Computed values

Ar trapped at a vacancy of Al in tetragonal copper dialuminide in #140 (Ar with 11 Al and 4 Cu neighbors) was studied in r²SCAN, where its shortest Ar-Al distance equals 2.80 Å, its shortest Ar-Cu distance equals 2.86 Å and its distance of Ar from the nearest ideal Al site (a vacated one) equals 0.45 Å.